DFT results

* Cu₅Si (pentacopper silicide) (P6̄2m, #189), (101̄0) facet, 15.2 Å film: DFT-r2SCAN surface energy 1.63 J/m^2
* LaAgCuGe2 (I-4m2), (100) surface, 4.3 Å film: r²SCAN+D3(BJ)-ATM+SOC (remark: doubtful: it includes the strain energy of another functional's geometry) surface energy 1.34 J/m^2